prereaction complex for the ligand exchange MoH3Cl(g) + AlH3(g) → MoH4(g) + AlH2Cl(g), spin multiplicity 3 by ωB97X-D3(BJ) → net spin population on the first reactant's atoms 1.92